First-principles data

At the HSE06 level, a F–vacancy defect pair (F_O–V_Zn) in ZnO (charge +1, spin 1, about Cs symmetry, nucleus: O with 4 Zn at 1.95 to 1.98 Å, 3.02 Å from the atom with the most spin, mean of 2 alike) shows a p contribution to the site's PAW-sphere spin magnetisation of 0.029 electrons.
According to HSE06-D3//r2SCAN+rVV10, Hf(OiPr)4 adsorbed on amorphous SiO2 with 4.1 F per nm² (adsorbed as the whole molecule, 0.69 per square nanometre) (remark: not checked against measurements; one small patch, and a learned potential made the glass; counts from the monomer, though the vapour can be largely dimers; the surface is metastable, as it has a lower form) has an adsorption energy (negative if bound) of -1.38 eV.
At the RPBE level, a supported Al_3 cluster on Ru(0001) with a quarter-monolayer (2×2) adlayer of hcp-site O (most stable cluster geometry obtained, surface reaction not included) (remark: the same calculation in r2SCAN+rVV10 missed its lab check; rests on an intact structure that is metastable against reacting with the surface) shows an energy gain per atom on clustering of isolated adatoms (positive if clustering is favourable) of 0.10 eV, an energy to remove one atom from the cluster as an isolated adatom of 0.30 eV, a per-atom energy with the bulk metal as zero of -0.28 eV and a cluster binding energy per atom with respect to atoms in vacuum (> 0 if bound) of 3.44 eV.
According to optB88-vdW//rev-vdW-DF2, CH₃N(CH₃)CH₂CH₂NCH₂ adsorbate on CoSi₂(111), Si-terminated (remark: the same calculation in rev-vdW-DF2 missed its lab check) has an adsorption energy E_ads (negative = bound) of -2.05 eV and a ΔE_f (vs. CH₄(g), NH₃(g), H₂(g)) of 4.07 eV.
At the rev-vdW-DF2//r2SCAN+rVV10 level, the reaction AsH3(g) → AsH2* + H* (dissociative adsorption) at the two atoms of one dimer (bare Si and bare Si) on clean Si(001)-(2×1) surface, ε_xx = ε_yy = −1.5% (A = 2.29 nm² per surface cell) (remark: not checked against measurements) shows a reactant adsorption energy (negative if bound) of -0.86 eV and an energy of the product relative to the separated reactants of -2.25 eV.
According to r²SCAN, an ordered alloy with As on 1 of 8 N sites in AlN (P63mc) (wurtzite structure, neutral Al8N7As cell of symmetry P3m1, in tension along [0001], other stresses relaxed) has an ε_trans (⊥ load, ⊥ [21̄1̄0]) at ε_axial = +1% of -0.2 %, an ε_trans (⊥ load, ⊥ [21̄1̄0]) at ε_axial = +2.5% of -0.4 %, an ε_trans (⊥ load, ⊥ [21̄1̄0]) at ε_axial = +5% of -0.8 %, an ε_trans (⊥ load, ⊥ [21̄1̄0]) at ε_axial = +7.5% of -1.1 %, an ε_trans (⊥ load, ⊥ [21̄1̄0]) at ε_axial = +8.8% of -1.3 % and an ε_trans (⊥ load, ⊥ [21̄1̄0]) at ε_axial = +10% of -1.4 %.
According to r²SCAN, Pt incorporated on the Zr sublattice in baddeleyite (ZrO₂) (in the q = 0 charge state) (remark: such values missed their lab check, which had only other elements) has an initial-state shift in Zr 3d core-electron binding energy (ΔCEBE) from its perfect-crystal value, for a single atom 3.2 Å from the defect center of 0.05 eV, a zirconium 3d initial-state chemical shift in binding energy, referenced to the perfect lattice and averaged over the 2 atoms in the lower-valued of 2 distinct sets lying 3.4 Å from the centre of the defect of 0.03 eV, an initial-state ΔE_B(Zr 3d) w.r.t. perfect crystal (one atom at r = 3.4 Å from defect center, higher-valued of 2 site types at this r) of 0.10 eV, an initial-state shift in Zr 3d core-electron binding energy (ΔCEBE) from its perfect-crystal value, for a single atom 3.6 Å from the defect center of -0.10 eV, an initial-state shift in Zr 3d core-electron binding energy (ΔCEBE) from its perfect-crystal value, for a single atom 3.7 Å from the defect center of -0.21 eV and an initial-state shift in Zr 3d core-electron binding energy (ΔCEBE) from its perfect-crystal value, for a single atom 3.8 Å from the defect center of -0.21 eV.
At the rev-vdW-DF2 level, the W_Si defect in the topmost plane of the Si-terminated (101̄2) surface of NbSi₂ (W displaced from the lattice site after relaxation) (remark: this method missed its lab check on pure metals) shows a substitution energy E_sub (W on the Si site, elemental solid reference states) of 3.06 eV and a ΔE_seg (this site minus the equivalent site at 4.1 Å depth) of 0.65 eV.
According to r2SCAN+rVV10, N/β-Mo₂N(001) (bare surface) (0.69 adsorbates per nm²) (remark: this method missed its lab check; the surface is metastable, as it has a lower form) has an adsorption energy (negative if bound) of -5.96 eV and an energy of adsorption from half an isolated N₂ molecule of -1.17 eV.
According to HSE06 ΔSCF on r2SCAN geometries, Li on Ga's site in beta-Ga2O3 (C2/m) (charge -2, on the Ga site with 6 O at 1.94 to 2.07 Å, atom: Ga with 6 O at 1.87 to 2.16 Å, 3.0 Å from the defect) (remark: such values missed their lab check, which had only other elements) has a ΔE_B(Ga 2p) relative to the same site in the perfect lattice of -1.00 eV and a Ga 2p core-level binding energy shift relative to the average over Ga sites in the perfect crystal of -1.05 eV.
At the LDA + Landauer transport level, Co solute at the Cu Σ5(310)[001] STGB (fcc) (substitutional at Cu site, 2.47 solute atoms/nm²) (remark: the same calculation in r2SCAN missed its lab check on pure metals' clean boundaries; the functionals differ widely on the added resistance; what a magnetic solute adds depends strongly on the functional; may not be converged) shows a specific resistance of the spin-up channel of 0.333 fΩ m² and a spin-down resistance-area product of 1.14 fΩ m².
According to transition-state theory on optB88-vdW//r2SCAN+rVV10, the reaction F* + SiMe3(NMe2) → NMe2* + SiMe3F (SiMe3(NMe2) = (dimethylamino)trimethylsilane) on a-HfO₂ (F coverage: 6.7 nm⁻²) (supercell area 1.19 nm², p_gas = 10 Pa) (remark: r2SCAN+rVV10 missed its lab check on sticking probabilities; one patch of a glass that a learned potential made; the slab has a lower form) has a lg(r_net / s⁻¹) per site, competing pathways excluded, T = 150 °C of -5.6, a lg(r_net / s⁻¹) per site, competing pathways excluded, T = 250 °C of -3.4, a lg(r_net / s⁻¹) per site, competing pathways excluded, T = 350 °C of -3.2 and a lg(r_net / s⁻¹) per site, competing pathways excluded, T = 450 °C of -3.0.